Calculated properties

amorphous As26Ge20Se54 was studied in r²SCAN+rVV10 (remark: a learned potential made the glass; this method failed its lab check; its conductivities tend to be low), where its Allen-Feldman thermal conductivity at 600 K equals 0.148 W/(m K). Within r²SCAN+rVV10, non-crystalline Sn0.79Si0.13Zn0.08O1.92 (remark: a learned potential made the glass; this method failed its lab check; its conductivities tend to be low) is found to have an Allen-Feldman thermal conductivity at 600 K of 0.808 W/(m K). non-crystalline C0.64H0.26B0.1 (density 2.076 g/cm³) was studied in r²SCAN+rVV10 (remark: a learned potential made the glass; this method failed its lab check; its conductivities tend to be low), where its Allen-Feldman thermal conductivity at 600 K equals 2.08 W/(m K). non-crystalline As26S74 was studied in r²SCAN+rVV10 (remark: a learned potential made the glass; this method failed its lab check; its conductivities tend to be low), where its Allen-Feldman thermal conductivity at 100 K equals 0.150 W/(m K), its Allen-Feldman thermal conductivity at 150 K equals 0.163 W/(m K), its Allen-Feldman thermal conductivity at 200 K equals 0.169 W/(m K), its Allen-Feldman thermal conductivity at 250 K equals 0.172 W/(m K), its Allen-Feldman thermal conductivity at 400 K equals 0.176 W/(m K) and its Allen-Feldman thermal conductivity at 500 K equals 0.177 W/(m K). non-crystalline Ge49Sb19Te32 was studied in r²SCAN+rVV10 (remark: a learned potential made the glass; this method failed its lab check; its conductivities tend to be low), where its Allen-Feldman thermal conductivity at 600 K equals 0.183 W/(m K). non-crystalline C0.78H0.22 (density 2.661 g/cm³) was studied in r²SCAN+rVV10 (remark: a learned potential made the glass; the glass is under strong stress; this method failed its lab check; its conductivities tend to be low), where its Allen-Feldman thermal conductivity at 100 K equals 0.429 W/(m K), its Allen-Feldman thermal conductivity at 150 K equals 0.812 W/(m K), its Allen-Feldman thermal conductivity at 200 K equals 1.20 W/(m K), its Allen-Feldman thermal conductivity at 250 K equals 1.56 W/(m K), its Allen-Feldman thermal conductivity at 400 K equals 2.35 W/(m K) and its Allen-Feldman thermal conductivity at 500 K equals 2.68 W/(m K). non-crystalline Al2O3-doped SiO2 (19.8 mol% Al2O3) was studied in r²SCAN+rVV10 (remark: a learned potential made the glass; this method failed its lab check; its conductivities tend to be low), where its Allen-Feldman thermal conductivity at 600 K equals 1.11 W/(m K). non-crystalline In2O3-SiO2 (40 mol% SiO2, balance In2O3) was studied in r²SCAN+rVV10 (remark: a learned potential made the glass; this method failed its lab check; its conductivities tend to be low), where its Allen-Feldman thermal conductivity at 100 K equals 0.391 W/(m K), its Allen-Feldman thermal conductivity at 150 K equals 0.502 W/(m K), its Allen-Feldman thermal conductivity at 200 K equals 0.575 W/(m K), its Allen-Feldman thermal conductivity at 250 K equals 0.626 W/(m K), its Allen-Feldman thermal conductivity at 400 K equals 0.704 W/(m K) and its Allen-Feldman thermal conductivity at 500 K equals 0.729 W/(m K). Within r²SCAN+rVV10, non-crystalline Zn0.75Sn0.25O1.25 (remark: a learned potential made the glass; this method failed its lab check; its conductivities tend to be low) is found to have an Allen-Feldman thermal conductivity at 100 K of 0.452 W/(m K), an Allen-Feldman thermal conductivity at 150 K of 0.585 W/(m K), an Allen-Feldman thermal conductivity at 200 K of 0.674 W/(m K), an Allen-Feldman thermal conductivity at 250 K of 0.735 W/(m K), an Allen-Feldman thermal conductivity at 400 K of 0.826 W/(m K) and an Allen-Feldman thermal conductivity at 500 K of 0.854 W/(m K). non-crystalline Ta2O5-Al2O3 (25 mol% Al2O3, balance Ta2O5) was studied in r²SCAN+rVV10 (remark: a learned potential made the glass; this method failed its lab check; its conductivities tend to be low), where its Allen-Feldman thermal conductivity at 600 K equals 0.817 W/(m K). Within r²SCAN+rVV10, non-crystalline Hf0.54Y0.38Al0.08OxNy (N/(N+O) = 0.19) (remark: a learned potential made the glass; this method failed its lab check; its conductivities tend to be low) is found to have an Allen-Feldman thermal conductivity at 100 K of 0.411 W/(m K), an Allen-Feldman thermal conductivity at 150 K of 0.558 W/(m K), an Allen-Feldman thermal conductivity at 200 K of 0.665 W/(m K), an Allen-Feldman thermal conductivity at 250 K of 0.742 W/(m K), an Allen-Feldman thermal conductivity at 400 K of 0.864 W/(m K) and an Allen-Feldman thermal conductivity at 500 K of 0.901 W/(m K). Within r²SCAN+rVV10, non-crystalline As19Ge11Se70 (remark: a learned potential made the glass; this method failed its lab check; its conductivities tend to be low) is found to have an Allen-Feldman thermal conductivity at 600 K of 0.141 W/(m K). Within r²SCAN+rVV10, non-crystalline Hf0.5La0.39Si0.11OxNy (N/(N+O) = 0.26) (remark: a learned potential made the glass; this method failed its lab check; its conductivities tend to be low) is found to have an Allen-Feldman thermal conductivity at 100 K of 0.379 W/(m K), an Allen-Feldman thermal conductivity at 150 K of 0.502 W/(m K), an Allen-Feldman thermal conductivity at 200 K of 0.592 W/(m K), an Allen-Feldman thermal conductivity at 250 K of 0.654 W/(m K), an Allen-Feldman thermal conductivity at 400 K of 0.753 W/(m K) and an Allen-Feldman thermal conductivity at 500 K of 0.782 W/(m K). non-crystalline H35N25O10Si30 (density 2.206 g/cm³) was studied in r²SCAN+rVV10 (remark: a learned potential made the glass; this method failed its lab check; its conductivities tend to be low), where its Allen-Feldman thermal conductivity at 100 K equals 0.329 W/(m K), its Allen-Feldman thermal conductivity at 150 K equals 0.469 W/(m K), its Allen-Feldman thermal conductivity at 200 K equals 0.571 W/(m K), its Allen-Feldman thermal conductivity at 250 K equals 0.650 W/(m K), its Allen-Feldman thermal conductivity at 400 K equals 0.803 W/(m K) and its Allen-Feldman thermal conductivity at 500 K equals 0.861 W/(m K). non-crystalline In2O3-Ga2O3-ZnO-SnO2 (29 mol% ZnO, 22.9 mol% Ga2O3 and 18.3 mol% SnO2, balance In2O3) was studied in r²SCAN+rVV10 (remark: a learned potential made the glass; this method failed its lab check; its conductivities tend to be low), where its Allen-Feldman thermal conductivity at 600 K equals 0.898 W/(m K). non-crystalline SiO2-MgO (44 mol% MgO, balance SiO2) was studied in r²SCAN+rVV10 (remark: a learned potential made the glass; this method failed its lab check; its conductivities tend to be low), where its Allen-Feldman thermal conductivity at 100 K equals 0.507 W/(m K), its Allen-Feldman thermal conductivity at 150 K equals 0.734 W/(m K), its Allen-Feldman thermal conductivity at 200 K equals 0.889 W/(m K), its Allen-Feldman thermal conductivity at 250 K equals 0.995 W/(m K), its Allen-Feldman thermal conductivity at 400 K equals 1.17 W/(m K) and its Allen-Feldman thermal conductivity at 500 K equals 1.23 W/(m K). Within r²SCAN+rVV10, amorphous Si89Y11 oxide (remark: a learned potential made the glass; the cells have voids; this method failed its lab check; its conductivities tend to be low) is found to have an Allen-Feldman thermal conductivity at 600 K of 1.03 W/(m K). Within r²SCAN+rVV10, non-crystalline Ge45Se55 (remark: a learned potential made the glass; this method failed its lab check; its conductivities tend to be low) is found to have an Allen-Feldman thermal conductivity at 100 K of 0.174 W/(m K), an Allen-Feldman thermal conductivity at 150 K of 0.186 W/(m K), an Allen-Feldman thermal conductivity at 200 K of 0.192 W/(m K), an Allen-Feldman thermal conductivity at 250 K of 0.195 W/(m K), an Allen-Feldman thermal conductivity at 400 K of 0.198 W/(m K) and an Allen-Feldman thermal conductivity at 500 K of 0.198 W/(m K). Within r²SCAN+rVV10, non-crystalline HfO2-Al2O3-Ta2O5 (24.7 mol% Al2O3 and 8.7 mol% Ta2O5, balance HfO2) (remark: a learned potential made the glass; this method failed its lab check; its conductivities tend to be low) is found to have an Allen-Feldman thermal conductivity at 100 K of 0.379 W/(m K), an Allen-Feldman thermal conductivity at 150 K of 0.545 W/(m K), an Allen-Feldman thermal conductivity at 200 K of 0.677 W/(m K), an Allen-Feldman thermal conductivity at 250 K of 0.777 W/(m K), an Allen-Feldman thermal conductivity at 400 K of 0.946 W/(m K) and an Allen-Feldman thermal conductivity at 500 K of 1.00 W/(m K). non-crystalline ZrO2-Bi2O3-TeO2 (31.3 mol% TeO2 and 20.5 mol% Bi2O3, balance ZrO2) was studied in r²SCAN+rVV10 (remark: a learned potential made the glass; this method failed its lab check; its conductivities tend to be low), where its Allen-Feldman thermal conductivity at 100 K equals 0.288 W/(m K), its Allen-Feldman thermal conductivity at 150 K equals 0.395 W/(m K), its Allen-Feldman thermal conductivity at 200 K equals 0.474 W/(m K), its Allen-Feldman thermal conductivity at 250 K equals 0.530 W/(m K), its Allen-Feldman thermal conductivity at 400 K equals 0.618 W/(m K) and its Allen-Feldman thermal conductivity at 500 K equals 0.645 W/(m K). Within r²SCAN+rVV10, non-crystalline Si0.8Al0.2OxNy (N/(N+O) = 0.8) (remark: a learned potential made the glass; this method failed its lab check; its conductivities tend to be low) is found to have an Allen-Feldman thermal conductivity at 100 K of 0.493 W/(m K), an Allen-Feldman thermal conductivity at 150 K of 0.801 W/(m K), an Allen-Feldman thermal conductivity at 200 K of 1.04 W/(m K), an Allen-Feldman thermal conductivity at 250 K of 1.22 W/(m K), an Allen-Feldman thermal conductivity at 400 K of 1.54 W/(m K) and an Allen-Feldman thermal conductivity at 500 K of 1.64 W/(m K). non-crystalline HfO2-SiO2-Lu2O3-Al2O3 (26.6 mol% SiO2, 8.1 mol% Lu2O3 and 7.5 mol% Al2O3, balance HfO2) was studied in r²SCAN+rVV10 (remark: a learned potential made the glass; this method failed its lab check; its conductivities tend to be low), where its Allen-Feldman thermal conductivity at 600 K equals 0.818 W/(m K). Within r²SCAN+rVV10, amorphous Ti59Pb41 oxide (remark: a learned potential made the glass; this method failed its lab check; its conductivities tend to be low) is found to have an Allen-Feldman thermal conductivity at 600 K of 0.781 W/(m K). Within r²SCAN+rVV10, non-crystalline Ge44S23Sb21Se12 (remark: a learned potential made the glass; this method failed its lab check; its conductivities tend to be low) is found to have an Allen-Feldman thermal conductivity at 600 K of 0.207 W/(m K). Within r²SCAN+rVV10, non-crystalline As11S11Sb17Se61 (remark: a learned potential made the glass; this method failed its lab check; its conductivities tend to be low) is found to have an Allen-Feldman thermal conductivity at 600 K of 0.151 W/(m K). Within r²SCAN+rVV10, non-crystalline Hf0.89Al0.11OxNy (N/(N+O) = 0.43) (remark: a learned potential made the glass; this method failed its lab check; its conductivities tend to be low) is found to have an Allen-Feldman thermal conductivity at 100 K of 0.390 W/(m K), an Allen-Feldman thermal conductivity at 150 K of 0.530 W/(m K), an Allen-Feldman thermal conductivity at 200 K of 0.641 W/(m K), an Allen-Feldman thermal conductivity at 250 K of 0.726 W/(m K), an Allen-Feldman thermal conductivity at 400 K of 0.868 W/(m K) and an Allen-Feldman thermal conductivity at 500 K of 0.914 W/(m K). amorphous Sn39Zn39Ga22 oxide was studied in r²SCAN+rVV10 (remark: a learned potential made the glass; this method failed its lab check; its conductivities tend to be low), where its Allen-Feldman thermal conductivity at 600 K equals 0.954 W/(m K). non-crystalline Si0.89Zr0.11OxNy (N/(N+O) = 0.2) was studied in r²SCAN+rVV10 (remark: a learned potential made the glass; this method failed its lab check; its conductivities tend to be low), where its Allen-Feldman thermal conductivity at 600 K equals 1.09 W/(m K). non-crystalline Si0.23C0.49N0.28 (density 2.348 g/cm³) was studied in r²SCAN+rVV10 (remark: a learned potential made the glass; the alloy has partly unmixed; this method failed its lab check; its conductivities tend to be low), where its Allen-Feldman thermal conductivity at 600 K equals 1.54 W/(m K). non-crystalline Al2O3-TiO2-HfO2 (41.1 mol% TiO2 and 17 mol% HfO2, balance Al2O3) was studied in r²SCAN+rVV10 (remark: a learned potential made the glass; this method failed its lab check; its conductivities tend to be low), where its Allen-Feldman thermal conductivity at 100 K equals 0.481 W/(m K), its Allen-Feldman thermal conductivity at 150 K equals 0.745 W/(m K), its Allen-Feldman thermal conductivity at 200 K equals 0.950 W/(m K), its Allen-Feldman thermal conductivity at 250 K equals 1.10 W/(m K), its Allen-Feldman thermal conductivity at 400 K equals 1.36 W/(m K) and its Allen-Feldman thermal conductivity at 500 K equals 1.44 W/(m K). amorphous Si71Sr19La10 oxynitride with 63% N was studied in r²SCAN+rVV10 (remark: a learned potential made the glass; this method failed its lab check; its conductivities tend to be low), where its Allen-Feldman thermal conductivity at 600 K equals 0.993 W/(m K). amorphous As42Sb6Se52 was studied in r²SCAN+rVV10 (remark: a learned potential made the glass; this method failed its lab check; its conductivities tend to be low), where its Allen-Feldman thermal conductivity at 600 K equals 0.153 W/(m K).